Calculated properties

HSE06 on r2SCAN geometries run on low-density amorphous InGaZnO4 (5.53 g/cm³), Zn atom (bonded to 4 O; to 5 O without the defect; 3.81 Å from the defect) at an O vacancy (charge 0; the missing O was bonded to 2 In and 1 Ga; nearest metals In at 1.5 Å, In at 2.0 Å, Ga at 2.9 Å, Ga at 3.2 Å and In at 3.2 Å) (remark: such values missed their lab check; a learned potential made the glass) finished: ⁶⁷Zn C_Q = -22.8 MHz
HSE06 on r2SCAN geometries run on amorphous In-Ga-Zn oxide (In:Ga:Zn = 1:1:4), Zn atom (bonded to 4 O; 2.47 Å from the defect) at an O vacancy (charge +2; the missing O was bonded to 1 In, 1 Ga and 1 Zn; nearest metals In at 2.3 Å, Zn at 2.5 Å, Ga at 2.7 Å, In at 3.4 Å and In at 3.5 Å) (remark: such values missed their lab check; a learned potential made the glass) finished: ⁶⁷Zn C_Q = 18.0 MHz